Simulation summary

RbGeH (P2$_{1}$/m, no. 11)
functional: r²SCAN+rVV10
thermoelastic relaxation strength at 300 K by r2SCAN: 25.97 parts per thousand